Calculated properties

Crystal	System	Functional	Remark	lg(r_net / s⁻¹) per site, competing pathways excluded, T = 150 °C	lg(r_net / s⁻¹) per site, competing pathways excluded, T = 250 °C	lg(r_net / s⁻¹) per site, competing pathways excluded, T = 350 °C	lg(r_net / s⁻¹) per site, competing pathways excluded, T = 450 °C
amorphous HfO2 with 6.7 OH per nm²	reaction C6H6O3P* + H* → PhPO3H2 at a full inhibitor layer of phenylphosphonic acid (bound by PhPO3H2 + OH* → PC6H5O3* + H* + H2O; 3.3 per nm²), 1.19 nm² cell	transition-state theory on optB88-vdW//r2SCAN+rVV10	r2SCAN+rVV10 missed its lab check on layers' densities and losses; no saddle was found; one patch of a glass that a learned potential made; the loss may only thin the layer; with estimated vibrations	-30.4	-21.1	-14.8	-10.3